Computed values

* MoSi2-type AlAu2 [I4/mmm]: GGA-PBEsol bulk modulus 155 GPa
* rock salt lead(II) selenide [Fm-3m]: HSE06@PBE calculated band gap 0.6 eV [expt.: band gap = 0.27 eV (cubic, 300 K)]